Formula & Symmetry & System & Functional & Remark & Result \\
\hline
CoAl & Pm$\bar{3}$m, no. 221 & freestanding NW (wire axis ∥ [110], D = 1.31 nm), 48-atom Al$_{24}$Co$_{24}$ repeat unit & RPBE on rescaled PBEsol geometries & - & largest atomic magnetic moment 1.38 μB; lowest atomic magnetic moment (negative if opposed to the largest) -0.23 μB; net sum of the atomic magnetic moments (per 48-atom cell) 8.82 μB \\
reactant complex of the gas-phase reaction HfCpCl3 + Si(OH)(OSiH3)3 → HfCp(OH)Cl2 + SiCl(OSiH3)3 & - & singlet; second reactant: a molecular model of a lone silanol; surface modeled: silica & ωB97X-D3(BJ) & - & Hf-Cl distance (bond that the reaction breaks) 2.43 Å; Hf-Cl Mayer bond order (bond that the reaction breaks) 0.87; Si-O distance (bond that the reaction breaks) 1.68 Å; Si-O Mayer bond order (bond that the reaction breaks) 1.00; Hf-O distance (bond that the reaction forms) 2.30 Å; Hf-O Mayer bond order (bond that the reaction forms) 0.37 \\
(101) facet of SiO$_2$ (α-cristobalite) terminated by NH$_2$ at an areal density of 4.9 nm⁻² & - & band of the antisymmetric N-H stretch of NH2 bonded to Si (4 modes per cell) at the reacting site after the step N-H* + HfCl4 → N-HfCl3* + HCl, simulation cell of 1.6 nm² & r²SCAN+rVV10 & one of several forms of this termination; the product may have lower forms & mean length of the stretching bonds 1.013 Å; Cartesian force constant between the bond's two atoms (along the bond) 41.5 eV/Å² \\
gas-phase dissociation SnMe3(dmae)⁻ → SnMe2(dmae)⁻ (rearranged) + CH3 & - & dmae: 2-dimethylaminoethoxo & ωB97M-V//ωB97X-D3(BJ) & not checked against measurements; the ion is at best metastable; a dipole-bound anion wouldn't show in this basis & dissociation energy at 0 K 0.61 eV \\
O$_2$ precursor or reactant on an unpassivated monoclinic HfO$_2$($\bar{1}$11) surface & - & non-dissociative adsorption, θ = 0.76 nm⁻² & rev-vdW-DF2//r²SCAN+rVV10 & not checked against measurements & adsorption energy (negative if bound) -0.21 eV \\
the intermediate in the aqueous cleavage of the Si-O bond of SiH2(SiH3)-OH (a cluster model of silicon) by HF with H3O⁺ & - & 3 further explicit waters, etchant at 1 mol/L, its parts already together, associative path; at this point: adduct & B3LYP-D4/C-PCM & - & Si-O distance (bond to the leaving group) 2.307 Å; Si-F distance (new bond) 1.707 Å; angle between the new bond and the bond to the leaving group 175 degrees \\
clean Ru(0001) surface & - & Cl atom (in Cl2Ti; bonded to Ti, and to Ru of the surface; one of 2 alike) of the adsorbed product of the step TiCl3* → TiCl2* + Cl* (earlier: TiCl4 dissociates at its bond to Cl), coverage = 0.99/nm2 & RPBE ΔSCF on r²SCAN+rVV10 geometries & not checked against measurements; the product may have lower forms & core-level Cl 2p3/2 binding-energy shift (relative to Cl bonded to Ti in gaseous TiCl4, after adding the adsorbate-free surface's work function) -2.36 eV \\
COOH adsorbed on Mo(110) precovered with 2.7 CH2CHCH2 per nm² & - & 1.12 nm² cell & RPBE//rev-vdW-DF2 & the same calculation in rev-vdW-DF2 missed its lab check on clean surfaces & formation energy (against H2O(g), CH4(g) and H2(g)) 1.68 eV; change in adsorption energy from the clean surface (positive if weaker) 0.14 eV \\
InGaZnO$_4$ (amorphous, low density, 4.75 g/cm³) & - & O atom (bonded to 2 In and 1 Ga; 3.67 Å from the defect) at interstitial H (charge -1; as a hydroxyl; nearest metals In at 2.6 Å, Zn at 2.7 Å, In at 2.7 Å, Ga at 3.0 Å and Ga at 3.1 Å) & r2SCAN & not checked against measurements; a learned potential made the glass; metals trap two of the electrons, and in HSE06 such forms are almost never as stable as charge +1; without the cell's charged background, about 0.2 eV higher per unit of positive charge; with the core hole its sign may differ & initial-state O 1s binding-energy shift (relative to its element's mean in the defect-free film) -0.07 eV; initial-state O 1s binding-energy shift (relative to the same atom without the defect) 0.10 eV \\
Rh interstitial in a-Ti$_{35}$Al$_{15}$N$_{50}$ & - & initially placed in the largest voids and relaxed, averaged over sites & r2SCAN & a learned potential made the glass & Bader charge of Rh (at the easiest hop's saddle) -0.67 e; Bader volume of Rh (at the easiest hop's saddle) 20.4 Å³; magnetic moment of Rh (at the easiest hop's saddle) 0.0 μB; distance from Rh to its nearest atom (at the easiest hop's saddle) 2.12 Å \\
ordered Hf$_{0.5}$Zr$_{0.5}$O$_2$ & P$\bar{1}$, no. 2 & point defect Ge$_\text{Hf}$, chemically ordered alloy, elemental reservoirs (Δμ$_i$ = 0 for all species) & r²SCAN with HSE06 band edges & not checked against measurements & formation energy with Fermi level in mid gap 7.20 eV; most stable charge with Fermi level in mid gap 0.00 e \\
Al$_{0.75}$Sc$_{0.25}$N (wurtzite), B content 8.33% of cation sites & - & biaxially strained (-2%) (0001) film, single Al$_{32}$Sc$_{12}$B$_4$N$_{48}$ SQS, coherent polarization reversal through the layered hexagonal phase & r²SCAN+rVV10 & - & spontaneous polarization (half the charge switched along c) 129.8 μC/cm²; mean travel of the anions relative to the cations 1.185 Å; effective charge of an anion over its travel -2.95 e \\
an extra Li atom in amorphous Si3N4 & - & charge +1, Fermi level at mid-gap, mean over cells' lowest sites & r²SCAN+rVV10 on r²SCAN geometries & not checked against measurements; a learned potential made the glass; the guest binds to a flaw of the glass in some cells; the glass settled further in some cells & solution energy (against bulk Li) -1.51 eV; solution energy (against a free Li atom) -3.13 eV \\
polar orthorhombic (Pca21) ZrO2 with Al on 6.25% of the cation sites, Sc on 6.25% of the cation sites and compensating vacancies on 3.12% of the O sites & - & stress-free, one quasi-random Zr28Al2Sc2O62 cell, uniform polarization reversal through the tetragonal structure & r²SCAN+rVV10 & not checked against measurements; a more distorted form of the stress-free polar phase is lower; the tetragonal structure is distorted; the reversed state isn't stable & barrier to reach the tetragonal phase 11.8 meV per formula unit \\
amorphous indium zinc oxide with an atomic In:Zn ratio of 1:5 & - & Zn atom (bonded to 4 O; 2.83 Å from the defect) at interstitial H (charge +1; as a hydroxyl; nearest metals Zn at 2.5 Å, Zn at 2.5 Å, Zn at 2.6 Å, Zn at 2.7 Å and Zn at 2.8 Å) & r2SCAN & such values missed their lab check; a learned potential made the glass; includes a lasting rearrangement of the glass & quadrupole coupling C_Q of ⁶⁷Zn 19.4 MHz; field-gradient asymmetry η 0.51 \\
amorphous gallium zinc oxide with an atomic Ga:Zn ratio of 5:1 & - & O atom (neighbours Ga at 1.81 Å (which has 3 O), Ga at 1.88 Å (4 O), Ga at 1.97 Å (5 O); 1.96 Å from the defect) at an O vacancy holding one H (charge 0; as H on metal; the missing O was bonded to 3 Ga; nearest metals Ga at 1.6 Å, Ga at 1.7 Å, Ga at 1.9 Å, Zn at 3.2 Å and Ga at 3.3 Å) & r2SCAN & not checked against measurements; a learned potential made the glass; this form is never the stable one in HSE06 & isotropic ¹⁷O hyperfine coupling -40.8 MHz; principal ¹⁷O hyperfine value (smallest in size) -24.2 MHz; principal ¹⁷O hyperfine value (middle in size) -24.5 MHz; principal ¹⁷O hyperfine value (largest in size) -73.7 MHz \\
gaseous NiMe & - & name: methylnickel & B2GP-PLYP-D3(BJ)//ωB97X-D3(BJ) & not checked against measurements; a ground state's spin is unsure; spin-contaminated; an electronic state is unsure & anion vertical detachment energy 0.67 eV \\
Hf2CuSi4 & Cmcm & r2SCAN structure, axes c < a < b & HSE06 & - & ballistic conductance per area (across the (001) plane) 0.361 ×10¹⁵ S/m²; ballistic conductance per area (across the (100) plane) 0.418 ×10¹⁵ S/m²; ballistic conductance per area (across the (010) plane) 0.174 ×10¹⁵ S/m²; ballistic conductance per area (across the (110) plane) 0.417 ×10¹⁵ S/m²; ballistic conductance per area (across the (101) plane) 0.349 ×10¹⁵ S/m²; ballistic conductance per area (across the (011) plane) 0.361 ×10¹⁵ S/m² \\
pair of neutral K and Ru atoms in vacuum & - & lowest-energy electronic solution found, classical scattering integral over the repulsive part of the pair potential, energy as E$_{CM}$ & scalar-relativistic PBE0 & not checked against measurements & momentum-transfer cross section (at 100 eV) 3.86 Å²; momentum-transfer cross section (at 300 eV) 2.40 Å²; momentum-transfer cross section (at 1000 eV) 1.30 Å²; momentum-transfer cross section (at 3000 eV) 0.638 Å² \\
polar orthorhombic (Pca21) ZrO2 & - & (001) film at -1% biaxial strain, single domain, axis 1 the long one and 3 along the polarization as counted from fluorite & r2SCAN & not checked against measurements & elastic constant C44 88 GPa; elastic constant C55 92 GPa; elastic constant C66 133 GPa \\
dissociative (e,2e) reaction of gas-phase OAc leading to neutral CH$_3$CO and the O⁺ ion & - & parent molecule: the neutral radical of the acetato ligand & B2GP-PLYP-D3(BJ)//ωB97X-D3(BJ) & not checked against measurements & thermochemical threshold energy at 0 K 17.96 eV \\
Si(110) surface with each topmost Si atom bonded to one H atom & - & etch step (*Si)(*SiH)2SiF + H2O(g) → (*SiH)2SiF(OH) + *SiH (H2O breaking the Si-Si back bond), in-plane cell area of 1.25 nm² & r²SCAN+rVV10 & - & Si-O distance at the transition state (a bond that the reaction forms) 1.85 Å; Si-H distance at the transition state (a bond that the reaction forms) 2.17 Å; O-H distance at the transition state (a bond that the reaction breaks) 1.02 Å; Si-Si distance at the transition state (a bond that the reaction breaks) 3.20 Å \\
H$_3$PO$_4$-aided reaction of Si(NH$_2$)F$_2$-NH$_2$ (SiN cluster model) with liquid water to break the Si-N bond & - & 3 extra explicit H2O, [etchant] = 1 M, associative pathway & LC-ωPBE-D3(BJ)/SMD//B3LYP-D4 & this method missed its lab check & Gibbs energy of the seventh transition state relative to the separated reactants (Si-N breaks, 25 °C) -27.8 kJ/mol; Gibbs energy of the product complex relative to the separated reactants (25 °C) -97.1 kJ/mol \\
Hf$_{0.5}$Zr$_{0.5}$O$_2$ in the tetragonal P42/nmc structure with Sb replacing 12.5% of the cations, charge-balanced by vacancies on 3.12% of the O sites & - & zero stress, one Hf$_{14}$Zr$_{14}$Sb$_4$O$_{62}$ special quasirandom structure (SQS) & r²SCAN+rVV10 & the tetragonal cell is distorted, and is tetragonal only on average & mean Bader charge of Sb 2.00 e; mean Bader charge of Hf 2.73 e; mean Bader charge of Zr 2.69 e; mean Bader charge of O -1.35 e \\